Computed values

When a neutral F interstitial in CdFe2O4 in I41/amd (28-atom cell, from the pure elements) is calculated with PBEsol (remark: doubtful: the cells may be in different spin or electronic states, so their differences needn't come from the stated change), the E_f is -1.75 eV.
When a neutral selenium vacancy (site 4 of 8) in Cu4Ga3AlSe8 in P1, #1 (relative to the pure elements, supercell of 32 atoms) is calculated with LDA (remark: doubtful: it includes the strain energy of another functional's geometry), the E_f is 3.14 eV.
When a neutral germanium vacancy (next to 3 Co and 6 Mn) in MnCoGe in P31m, #157 (relative to the pure elements, supercell of 27 atoms) is calculated with HSE06 (remark: doubtful: it includes the strain energy of another functional's geometry), the E_f is 1.01 eV.
When a neutral tantalum vacancy in Ta2Nb2Mn in I4/mmm, #139 (relative to the pure elements, supercell of 25 atoms) is calculated with PET-OMat-S (machine-learned potential), the E_f is 3.65 eV.
When a neutral palladium vacancy in PtPdAuBi in F-43m, #216 (relative to the pure elements, supercell of 32 atoms) is calculated with PET-OMAD-S (machine-learned potential), the E_f is 0.20 eV.
When neutral phosphorus on the gallium site (site 2 of 5) in InGa5P5As in Cm, #8 (relative to the pure elements, supercell of 36 atoms) is calculated with r²SCAN+rVV10, the E_f is 2.55 eV.
When a neutral tellurium vacancy in Zn4Se3Te in Pmm2, #25 (relative to the pure elements, supercell of 32 atoms) is calculated with r²SCAN+D3(BJ), the E_f is 2.10 eV.
When the neutral hydrogen interstitial in Ga4Se3S in Pmn2_1, #31 (relative to the pure elements, supercell of 32 atoms) is calculated with PBEsol+D3 (remark: doubtful: it includes the strain energy of another functional's geometry), the E_f is 1.47 eV.
When the neutral tungsten self-interstitial in V2WMoS8 in P-6m2, #187 (relative to the pure elements, supercell of 36 atoms) is calculated with PBEsol (remark: doubtful: it includes the strain energy of another functional's geometry), the E_f is 1.01 eV.
We ran HSE06 on a neutral barium vacancy in BaFeNiP2 in C2, #5 (relative to the pure elements, supercell of 30 atoms) (remark: doubtful: it includes the strain energy of another functional's geometry) and found that its E_f is 3.11 eV.
We ran r²SCAN+D3(BJ) on a neutral oxygen vacancy (next to 3 Ti and 1 V) in Ti2VO5 in C2/c, #15 (relative to the pure elements, supercell of 32 atoms) (remark: doubtful: it includes the strain energy of another functional's geometry) and found that its E_f is 5.90 eV.
We ran PBEsol on a neutral Hf vacancy (site 1 of 3) in Hf3Zr3CN5 in P3m1 (36-atom cell, from the pure elements) (remark: doubtful) and found that its E_f is 3.61 eV.
When a neutral tantalum vacancy (site 1 of 2) in TaWC in P-3m1, #164 (relative to the pure elements, supercell of 48 atoms) is calculated with r²SCAN, the E_f is 4.55 eV.
We ran PBEsol on neutral zirconium on the gallium site (11-fold site) in ZrMnGa5 in P4/mmm, #123 (relative to the pure elements, supercell of 28 atoms) and found that its E_f is 0.21 eV.
We ran LDA on the neutral hydrogen interstitial in Mg3Pd2Ag3 in P-62m, #189 (relative to the pure elements, supercell of 24 atoms) (remark: doubtful: it includes the strain energy of another functional's geometry) and found that its E_f is -0.21 eV.
We ran HSE06 on a neutral iridium vacancy in YIrInGa4 in P4/mmm, #123 (relative to the pure elements, supercell of 28 atoms) (remark: doubtful: it includes the strain energy of another functional's geometry) and found that its E_f is 3.10 eV.